Calculated properties

r²SCAN predicts that the (10-11) surface of Ba2BiSbO6 (space group R-3) (ending in half a plane of Bi over O, from the bulk band edges) has an electron affinity (EA) of 1.14 eV.
r2SCAN with HSE06 band edges predicts that an interstitial H atom in ZnCd₄S₅ (space group R3m, #160) (at the chemical potential limit most favorable to the defect) has a formation energy ΔE_f with the Fermi level at the center of the bandgap of 1.26 eV.
r²SCAN gives a (103) slab of Ru₂GdGe₂ (space group I4/mmm, #139) (Ru termination above Ge) a local moment on the gadolinium atoms nearest the surface of 7.07 μ_B.
r2SCAN+U predicts that the (110) surface of Na5MnO4 (space group Pmn21) (ending in Na over Na and O) has a Δz of surface Na (positive away from the slab center) of 0.50 Å.